formula & system & method & remark & result \\
\hline
amorphous SiO2 with 4.1 OH/nm² & (diisopropylamino)silane adsorbed, supercell area of 1.45 nm² & transition-state theory on HSE06-D3(BJ)//r²SCAN+rVV10 & not checked against measurements; one patch of a glass that a learned potential made; the reference surface relaxed to a lower form; the slab has a lower form & Arrhenius activation energy for molecular desorption (250 °C) 1.05 eV; log10 of the first-order rate constant for molecular desorption in s⁻¹ at 150 °C 6.9; log10 of the first-order rate constant for molecular desorption in s⁻¹ at 250 °C 9.3; log10 of the first-order rate constant for molecular desorption in s⁻¹ at 350 °C 10.9; log10 of the first-order rate constant for molecular desorption in s⁻¹ at 450 °C 12.1 \\
bare (111) face of copper & hexanethiol adsorbed, supercell area of 0.88 nm² & transition-state theory on optB88-vdW//r²SCAN+rVV10 & not checked against measurements; crowded by its periodic images & Arrhenius activation energy for molecular desorption (250 °C) 1.16 eV; log10 of the first-order rate constant for molecular desorption in s⁻¹ at 150 °C 4.3; log10 of the first-order rate constant for molecular desorption in s⁻¹ at 250 °C 6.9; log10 of the first-order rate constant for molecular desorption in s⁻¹ at 350 °C 8.7; log10 of the first-order rate constant for molecular desorption in s⁻¹ at 450 °C 10.0 \\
a-Si3N4 (F: 4.3 nm⁻², NH: 4.3 nm⁻²) & tricarbonyl(trimethylenemethane)ruthenium adsorbed, supercell area of 1.16 nm² & transition-state theory on ωB97M-V//r²SCAN+rVV10 & not checked against measurements; one patch of a glass that a learned potential made; the slab has a lower form & Arrhenius activation energy for molecular desorption (250 °C) 0.62 eV; log10 of the first-order rate constant for molecular desorption in s⁻¹ at 150 °C 9.7; log10 of the first-order rate constant for molecular desorption in s⁻¹ at 250 °C 11.2; log10 of the first-order rate constant for molecular desorption in s⁻¹ at 350 °C 12.1; log10 of the first-order rate constant for molecular desorption in s⁻¹ at 450 °C 12.8 \\
bare (110) face of tungsten & tetrakis(dimethylamido)hafnium adsorbed on a full inhibitor layer of diethyl sulfide (bound by Et2S → C2H5S* + C2H5*; 2.7 per nm²), supercell area of 1.48 nm² & transition-state theory on optB88-vdW//r²SCAN+rVV10 & not checked against measurements; with estimated vibrations & Arrhenius activation energy for molecular desorption (250 °C) 0.82 eV; log10 of the first-order rate constant for molecular desorption in s⁻¹ at 150 °C 9.3; log10 of the first-order rate constant for molecular desorption in s⁻¹ at 250 °C 11.2; log10 of the first-order rate constant for molecular desorption in s⁻¹ at 350 °C 12.4 \\
amorphous Al2O3 with 7.2 OH per nm² & MoCl5 adsorbed on a full inhibitor layer of trichloro(propyl)silane (bound by Si(nPr)Cl3 + H* → SiC3H7Cl2* + HCl; 2.7 per nm²), 1.11 nm² cell & transition-state theory on rev-vdW-DF2//r²SCAN+rVV10 & not checked against measurements; one patch of a glass that a learned potential made; the slab has a lower form; with estimated vibrations & Arrhenius activation energy for molecular desorption (400 °C) 0.57 eV; log10 of the first-order rate constant for molecular desorption in s⁻¹ at 250 °C 11.0; log10 of the first-order rate constant for molecular desorption in s⁻¹ at 400 °C 12.3; log10 of the first-order rate constant for molecular desorption in s⁻¹ at 550 °C 13.1 \\
amorphous HfO2 with 6.7 OH/nm² & (cyclopentadienyl)tris(dimethylamido)hafnium adsorbed on a full inhibitor layer of ethanol (bound by EtOH + OH* → C2H5O* + H2O; 5.9 per nm²), less one molecule per cell,, supercell area of 1.19 nm² & transition-state theory on rev-vdW-DF2//r²SCAN+rVV10 & not checked against measurements; one patch of a glass that a learned potential made; with estimated vibrations & Arrhenius activation energy for molecular desorption (250 °C) 0.67 eV; log10 of the first-order rate constant for molecular desorption in s⁻¹ at 150 °C 11.1; log10 of the first-order rate constant for molecular desorption in s⁻¹ at 250 °C 12.6 \\
clean TiN(100) & bis(ethylcyclopentadienyl)ruthenium adsorbed on a full inhibitor layer of butylamine (bound by BuNH2 → C4H10N* + ½ H2; 5.6 per nm²), less one molecule per cell,, supercell area of 1.78 nm² & transition-state theory on rev-vdW-DF2//r²SCAN+rVV10 & not checked against measurements; with estimated vibrations & Arrhenius activation energy for molecular desorption (250 °C) 0.67 eV; log10 of the first-order rate constant for molecular desorption in s⁻¹ at 150 °C 10.3; log10 of the first-order rate constant for molecular desorption in s⁻¹ at 250 °C 11.8; log10 of the first-order rate constant for molecular desorption in s⁻¹ at 350 °C 12.8 \\
bare Ru(0001) & HfCl4 adsorbed on a full inhibitor layer of N,N-dimethylaniline (bound by PhNMe2 → C8H10N* + ½ H2; 1.9 per nm²), less one molecule per cell,, 1.57 nm² cell & transition-state theory on optB88-vdW//r²SCAN+rVV10 & not checked against measurements; with estimated vibrations & Arrhenius activation energy for molecular desorption (250 °C) 2.77 eV; log10 of the first-order rate constant for molecular desorption in s⁻¹ at 150 °C -15.4; log10 of the first-order rate constant for molecular desorption in s⁻¹ at 250 °C -9.1; log10 of the first-order rate constant for molecular desorption in s⁻¹ at 350 °C -4.8 \\
hydroxylated monoclinic ZrO2(-111), with 4.5 bridging OH per nm² & tricarbonyl(trimethylenemethane)ruthenium adsorbed on a full inhibitor layer of butanal (bound by butanal + H* → C4H9O*; 3.0 per nm²), less one molecule per cell,, 1.33 nm² cell & transition-state theory on HSE06-D3(BJ)//r²SCAN+rVV10 & not checked against measurements; with estimated vibrations & Arrhenius activation energy for molecular desorption (250 °C) 0.99 eV; log10 of the first-order rate constant for molecular desorption in s⁻¹ at 150 °C 6.5; log10 of the first-order rate constant for molecular desorption in s⁻¹ at 250 °C 8.7; log10 of the first-order rate constant for molecular desorption in s⁻¹ at 350 °C 10.3 \\